Crystal & Symmetry & Functional & max. atomic spin moment m$_{s}$ [μB] \\
\hline
V3Ir5C2 & P4/mbm & PBE & 0.000 \\
MnZnS2 & Cm & PBEsol & 4.572 \\